{"formula": "BaIn2S2Se2", "sg": "Cccm", "case": "neutral Ba-on-In antisite, 28-atom cell", "xc": "optB88-vdW", "calculated maximum bandgap in the neighbourhood of the Fermi energy [eV]": 1.990, "calculated HOMO-LUMO gap [eV]": 0.000}
{"formula": "Rb2NiCl5", "sg": "I4mm", "case": "(100) facet, 14.1 Å film", "xc": "DFT-HSE06", "E_vac − E_VBM [eV]": 7.56}
{"formula": "In2Si2O7", "sg": "Fd-3m", "case": "Pb substituting for Si, 1 in 8", "xc": "DFT-HSE06", "a-axis length [angstrom]": 9.576, "average nearest-neighbor distance at the 6-coordinate dopant site [angstrom]": 2.120, "ΔV/V (per-atom volumes) [%]": 5.057}
{"formula": "Ba2CoZnN", "sg": "P4/mmm", "case": "Ga_{Co}, 1 in 6", "xc": "DFT-HSE06", "mean density of states in a window of roughly ±0.4 eV centred on EF [states/eV per atom]": 0.505}
{"formula": "hexagonal chromium disilicide", "case": "Y_{Cr}, 5.56% Y", "xc": "DFT-r2SCAN", "calculated HOMO-LUMO gap [eV]": 0.000}
{"formula": "Bi3Te2S", "sg": "P-3m1", "case": "Si_{Bi} (next to 3 Bi), 1 in 18", "xc": "PET-OMat-S+D3(BJ) (machine-learned potential)", "substitution energy [eV]": 1.05}
{"formula": "CuIn2AsTe2", "sg": "F222", "xc": "optB88-vdW", "volume [Å³ per atom]": 31.0}
{"formula": "Au3In3BiSb2", "sg": "P3m1", "case": "(11-20) surface, 6.9 Å film", "xc": "DFT-r2SCAN", "remark": "doubtful: it includes the strain energy of another functional's geometry", "E_surf [J m⁻²]": 0.37}
{"formula": "MgVO3", "sg": "Cmcm", "case": "Zn_{V}, 8.33% Zn", "xc": "DFT-r2SCAN", "total magnetization of the cell [Bohr magnetons]": 9, "largest atomic spin magnetic moment [Bohr magnetons]": 0.789}
{"formula": "perovskite lanthanum yttriate", "xc": "DFT-r2SCAN", "formation enthalpy [eV per atom]": -3.83}
{"formula": "Y2Cu3Si", "sg": "Fmmm", "case": "neutral Cu vacancy (site 1 of 2), 36-atom cell", "xc": "DFT-r2SCAN", "average nearest-neighbor outward relaxation at the defect site [angstrom]": 0.067, "maximum change in position of a host atom [angstrom]": 0.069}
{"formula": "SrCu2SiS4", "sg": "I-42m", "case": "(100) facet, 15.3 Å film", "xc": "SG4", "conduction band minimum below the vacuum level [eV]": 3.32}
{"formula": "Ra2PdO3", "sg": "Immm", "case": "(010) facet, 8.2 Å film", "xc": "DFT-r2SCAN", "calculated band gap Eg [eV]": 0.44}
{"formula": "Sr4Hf3TiO12", "sg": "P-1", "xc": "AM05", "calculated maximum bandgap in the neighbourhood of the Fermi energy [eV]": 2.683, "calculated HOMO-LUMO gap [eV]": 2.683}
{"formula": "BaCa3Se4", "sg": "P4/mmm", "xc": "DFT-PBEsol", "electron effective mass [m_e]": 0.39}
{"formula": "Sr3NiAl3Ge2", "sg": "P-62m", "case": "Sn_{Al}, 11.1% Sn", "xc": "DFT-HSE06", "mean density of states in a window of roughly ±0.4 eV centred on EF [states/eV per atom]": 0.300}
{"formula": "CuRhF6", "sg": "P-31c", "case": "O_{F}, 8.33% O", "xc": "AM05", "remark": "doubtful: the cells may be in different spin or electronic states, so their differences needn't come from the stated change", "total magnetization of the cell [Bohr magnetons]": 3, "largest atomic spin magnetic moment [Bohr magnetons]": 0.673}
{"formula": "Ba4Ca2FeRuSe12", "sg": "C2/m", "xc": "DFT-HSE06", "net magnetization [μ_B/atom]": 0.20}
{"formula": "RaCa2Sb2", "sg": "P-3m1", "case": "S_{Sb}, 1 in 12", "xc": "TASK", "total magnetization of the cell [Bohr magnetons]": 1, "largest atomic spin magnetic moment [Bohr magnetons]": 0.025}
{"formula": "Ta2TiC3", "sg": "Pmmm", "case": "N_{C} (site 2 of 4), 8.33% N", "xc": "r2SCAN+SOC", "mean density of states in a window of roughly ±0.4 eV centred on EF [states/eV per atom]": 0.292}
{"formula": "In5Se", "sg": "Cm", "case": "(010) facet, 7.7 Å film", "xc": "MACE-MPA-0 (machine-learned potential)", "remark": "doubtful: the cells may differ in a second way, such as a distortion that only some of them made, so their differences needn't come from the stated change", "E_surf [J m⁻²]": 0.27}
{"formula": "GaAlS3", "case": "Ga_{Al}^{0} in a sheet, 20-atom cell", "xc": "DFT-HSE06", "E_vac − E_VBM [eV]": 7.38}
{"formula": "Pd3Ag2Sn", "sg": "P2/m", "case": "(001) facet, 20.8 Å film", "xc": "DFT-PBEsol", "E_surf [J m⁻²]": 1.12}
{"formula": "Nb4Rh", "sg": "R-3m", "case": "(10-11) facet, 11.4 Å film", "xc": "DFT-r2SCAN", "E_surf [J m⁻²]": 2.74}